First-principles data

Within DD-r²SCANH, NaAlS2 in P-3m1 is found to have a calculated smallest valence-to-conduction band gap at the same k-point of 4.931 eV.